DFT results

Ti4AlGeC2 (No. 187); r²SCAN; ρ: 4.817 g/cc; ⟨dNN⟩: 2.286 angstrom; lattice parameter a: 3.069 angstrom; c: 13.31 angstrom; average distance from the Ti site to its 3 nearest neighbors: 2.111 angstrom
CaLiBi (No. 129); r²SCAN; ρ: 5.346 g/cc; ⟨dNN⟩: 3.023 angstrom; lattice parameter a: 4.607 angstrom; c: 7.494 angstrom; average distance from the Li site to its 12 nearest neighbors: 3.181 angstrom
Mg2CoCuO6 (No. 146); r²SCAN; ρ: 4.671 g/cc; ⟨dNN⟩: 1.893 angstrom; lattice parameter a: 4.984 angstrom; c: 13.24 angstrom; average distance from the Co site to its 6 nearest neighbors: 1.862 angstrom
Hf3RuRh2 (No. 123); GGA-PBEsol; ρ: 13.94 g/cc; ⟨dNN⟩: 2.787 angstrom; lattice parameter a: 3.236 angstrom; c: 9.585 angstrom; average distance from the Ru site to its 8 nearest neighbors: 2.787 angstrom
Sn7S2Se2Te3 (R-3m); r²SCAN; ρ: 5.992 g/cc; ⟨dNN⟩: 3.018 angstrom; lattice parameter a: 4.326 angstrom; c: 73.67 angstrom; average distance from the Sn site to its 6 nearest neighbors: 3.055 angstrom
MgIr2C6 (No. 65); r²SCAN; ρ: 6.954 g/cc; ⟨dNN⟩: 2.022 angstrom; lattice parameter a: 7.023 angstrom; cell parameter along the b axis: 7.067 angstrom; c: 9.253 angstrom; average distance from the C site to its 3 nearest neighbors: 2.108 angstrom
ScPd2Sb (No. 194); r²SCAN; ρ: 8.463 g/cc; ⟨dNN⟩: 2.746 angstrom; lattice parameter a: 4.453 angstrom; c: 8.674 angstrom; minimum pair distance r_min around Pd sites: 2.689 angstrom
Nd2FeRhO6 (No. 123); GGA-PBEsol; ρ: 7.923 g/cc; ⟨dNN⟩: 2.062 angstrom; lattice parameter a: 3.869 angstrom; c: 7.606 angstrom; average distance from the Rh site to its 6 nearest neighbors: 1.939 angstrom
NbWMn2 (No. 221); r²SCAN; ρ: 11.74 g/cc; ⟨dNN⟩: 2.591 angstrom; lattice parameter a: 6.026 angstrom
Pd2NiSb4 (R-3m); r²SCAN; ρ: 8.540 g/cc; ⟨dNN⟩: 2.676 angstrom; lattice parameter a: 4.271 angstrom; c: 28.02 angstrom; average Sb-site bond length (first coordination sphere): 2.863 angstrom
Ag2MnWO6 (No. 146); r²SCAN; ρ: 7.307 g/cc; ⟨dNN⟩: 1.977 angstrom; lattice parameter a: 5.117 angstrom; c: 16.55 angstrom; average distance from the W site to its 6 nearest neighbors: 1.933 angstrom
AuBiF6 (Fm-3m); r²SCAN; ρ: 5.317 g/cc; lattice parameter a: 8.660 angstrom
CaMgCo4 (No. 216), +0.75% [001] uniaxial strain; GGA-PBEsol; ρ: 5.978 g/cc; ⟨dNN⟩: 2.573 angstrom; shortest bond length from Mg to its first coordination sphere: 2.865 angstrom; distance from magnesium to the furthest atom in its first coordination sphere: 3.003 angstrom; mean ε_trans: -0.270 %
La2YIn3S6 (No. 12); r²SCAN; ρ: 4.480 g/cc; ⟨dNN⟩: 2.894 angstrom; lattice parameter a: 7.216 angstrom; cell parameter along the b axis: 12.48 angstrom; c: 7.812 angstrom; β (conventional cell): 107.8 degrees
CsUAuS3 (No. 63); GGA-PBEsol; ρ: 7.066 g/cc; ⟨dNN⟩: 2.655 angstrom; lattice parameter a: 4.014 angstrom; cell parameter along the b axis: 15.27 angstrom; c: 10.18 angstrom; average S-site bond length (first coordination sphere): 2.614 angstrom
CsCNS (No. 57); GGA-PBEsol; ρ: 3.072 g/cc; ⟨dNN⟩: 1.810 angstrom; lattice parameter a: 6.991 angstrom; cell parameter along the b axis: 7.003 angstrom; c: 8.436 angstrom; average distance from the Cs site to its 4 nearest neighbors: 3.253 angstrom [experimental value: CsCNS (orthorhombic, Pnma): density 2.98 g/cm³]
Ba4PtAu (C2/m); r²SCAN; ρ: 5.406 g/cc; ⟨dNN⟩: 3.152 angstrom; lattice parameter a: 17.25 angstrom; cell parameter along the b axis: 4.651 angstrom; c: 8.123 angstrom; β (conventional cell): 117.4 degrees
Zr3S2SeTe3 (R3); r²SCAN+D3(BJ); ρ: 5.394 g/cc; ⟨dNN⟩: 2.685 angstrom; lattice parameter a: 6.662 angstrom; average distance from the Zr site to its 6 nearest neighbors: 2.756 angstrom
Ag2CuAsS4 (No. 42); r²SCAN; ρ: 4.787 g/cc; ⟨dNN⟩: 2.312 angstrom
YPd2Zn (No. 166); r²SCAN; ρ: 8.185 g/cc; ⟨dNN⟩: 2.688 angstrom; lattice parameter a: 4.386 angstrom; c: 13.41 angstrom; minimum pair distance r_min around Pd sites: 2.618 angstrom
TeOBr4 (No. 87); r²SCAN+rVV10; ρ: 4.785 g/cc; ⟨dNN⟩: 2.341 angstrom; lattice parameter a: 9.106 angstrom; c: 3.877 angstrom; average distance from the Te site to its 2 nearest neighbors: 1.939 angstrom
FeMgIn3 (No. 221); r²SCAN (remark: not the ground state; doubtful); ρ: 5.859 g/cc; ⟨dNN⟩: 2.673 angstrom; lattice parameter a: 4.937 angstrom; average distance from the Fe site to its 6 nearest neighbors: 2.469 angstrom
Na3LaCl6 (No. 146); HSE; ρ: 2.488 g/cc; ⟨dNN⟩: 2.789 angstrom; lattice parameter a: 7.123 angstrom; c: 19.17 angstrom; average distance from the La site to its 6 nearest neighbors: 2.797 angstrom
Rb2CdPbTe4 (No. 121); r²SCAN; ρ: 5.495 g/cc; ⟨dNN⟩: 3.102 angstrom; lattice parameter a: 8.968 angstrom; c: 7.522 angstrom; average distance from the Pb site to its 4 nearest neighbors: 2.878 angstrom
Ti2Co4GeAl (No. 123); r²SCAN; ρ: 7.239 g/cc; ⟨dNN⟩: 2.522 angstrom; lattice parameter a: 4.067 angstrom; c: 5.979 angstrom; average distance from the Ge site to its 8 nearest neighbors: 2.521 angstrom
Cu2BiAlSe4 (I-42m); r²SCAN; ρ: 5.758 g/cc; ⟨dNN⟩: 2.466 angstrom; lattice parameter a: 5.915 angstrom; c: 11.19 angstrom; average distance from the Bi site to its 4 nearest neighbors: 2.837 angstrom
ZnHgSeTe (Pmm2); GGA-PBEsol; ρ: 6.940 g/cc; ⟨dNN⟩: 2.569 angstrom; lattice parameter a: 4.274 angstrom; cell parameter along the b axis: 4.326 angstrom; c: 6.115 angstrom; average distance from the Zn site to its 4 nearest neighbors: 2.557 angstrom
BeSe2 (No. 58); HSE; ρ: 5.284 g/cc; ⟨dNN⟩: 2.383 angstrom; lattice parameter a: 4.866 angstrom; cell parameter along the b axis: 5.883 angstrom; c: 3.665 angstrom; average distance from the Be site to its 6 nearest neighbors: 2.452 angstrom
NiAgAu2In2 (P3m1); r²SCAN; ρ: 12.29 g/cc; ⟨dNN⟩: 2.714 angstrom; lattice parameter a: 4.588 angstrom; c: 5.856 angstrom; average distance from the Au site to its 14 nearest neighbors: 3.063 angstrom
PtZn7 (No. 225), +1% isotropic strain within the (110) plane; r²SCAN (remark: doubtful: the k-mesh, or the interpolation on it, may be too coarse); ρ: 9.560 g/cc; ⟨dNN⟩: 2.682 angstrom; shortest bond length from Pt to its first coordination sphere: 2.682 angstrom; out-of-plane strain normal to (110): -0.888 %
ScSF (Pmmn); HSE06+D3; ρ: 2.821 g/cc; ⟨dNN⟩: 2.216 angstrom; lattice parameter a: 3.462 angstrom; cell parameter along the b axis: 5.068 angstrom; c: 6.442 angstrom; average distance from the S site to its 4 nearest neighbors: 2.569 angstrom
PbSn2HgTe4 (No. 74), Imma ordering, 62% unlike pairs; r²SCAN; ρ: 7.504 g/cc; ⟨dNN⟩: 3.158 angstrom; lattice parameter a: 8.987 angstrom; cell parameter along the b axis: 12.78 angstrom; c: 8.905 angstrom